WCoSi (Ama2)
functional: r²SCAN
net spin moment: 0.00 μB per atom

InZrN2 (R-3m)
functional: r²SCAN
net spin moment: 0.00 μB per atom

Tl₂Zr₈N₇ (#164)
functional: r²SCAN+rVV10
net spin moment: 0.00 μB per atom

PbThI₆ (#163)
functional: r²SCAN+rVV10
net spin moment: 0.00 μB per atom

Ta7Nb3C5P6 (P2/m)
functional: r²SCAN
net spin moment: 0.00 μB per atom

Cs₂I (#136)
functional: r²SCAN
net spin moment: 0.20 μB per atom

Cu₃Sb (#147)
functional: r²SCAN
net spin moment: 0.00 μB per atom

LiNbMoO6 (P-421m)
functional: r²SCAN+rVV10
net spin moment: 0.00 μB per atom